Si: the Si(001) surface with 1 B, 2 Cl and 1 H added, structure 7debd7; PBEsol; ΔE vs. initial structure: -0.05 eV